Simulation summary

compound; symmetry; system; functional; remark; result
hafnon (HfSiO4); -; antimony incorporated on the hafnium sublattice, charge: -2 e, spin state: S = 1/2, approximate point group: -42m (D2d); PBEsol on HSE06 geometries; this charge is never the stable one; "net unpaired spin on all hafnium atoms combined 0.13 electrons; net unpaired spin on all oxygen atoms combined 0.43 electrons; net unpaired spin on all antimony atoms combined 0.39 electrons; net unpaired spin on all silicon atoms combined 0.04 electrons"
HfZrO4; Pc; Pt on Hf's site, polar orthorhombic phase, Hf and Zr in alternate (001) planes, charge +1, spin 1/2, about C1 symmetry; r²SCAN on HSE06 geometries; -; "net unpaired spin on all hafnium atoms combined 0.00 electrons; net unpaired spin on all oxygen atoms combined 0.68 electrons; net unpaired spin on all platinum atoms combined 0.32 electrons; net unpaired spin on all zirconium atoms combined 0.00 electrons"
monoclinic HfO2; #14; pair made of tin incorporated on the hafnium sublattice and lutetium incorporated on the hafnium sublattice, q = +1, S = 1, approximate C1 symmetry; DD-PBE0 on HSE06 geometries; -; "net unpaired spin on all hafnium atoms combined -0.06 electrons; net unpaired spin on all lutetium atoms combined 0.01 electrons; net unpaired spin on all oxygen atoms combined 2.05 electrons; net unpaired spin on all tin atoms combined -0.01 electrons"